Computed values

r²SCAN+U predicts that Fe1 Mn4 Na1 O12 W2 (space group P1, no. 1) has a B0 of 140 GPa. r²SCAN+rVV10 predicts that Bi4 Cr2 Sn1 (space group P3m1, no. 156) has an average volume per atom of 27 Å^3/atom. r2SCAN predicts that Cu1 Nb1 Ra1 S4 (space group I-4, no. 82) has a formation enthalpy of -1.4 eV per atom. r²SCAN+U predicts that Cu3 Ni1 O5 (space group P-1, no. 2) has an average volume per atom of 10 Å^3/atom. r²SCANh predicts that Al2 Cs3 H9 (space group P63/mmc, no. 194) has a magnetization M of 0.0 μB/atom. r2SCAN predicts that a (001)-oriented surface of Ca2 O4 Si1 (space group P4/mmm, no. 123) has a surface energy γ of 0.9 J/m². r²SCAN+rVV10 gives Bi2 Fe1 Te5 (space group P-3m1, no. 164) an average volume per atom of 31 Å^3/atom. r²SCAN+rVV10 gives Al1 Mo1 S5 Zr1 (space group R3m, no. 160) an average volume per atom of 20 Å^3/atom.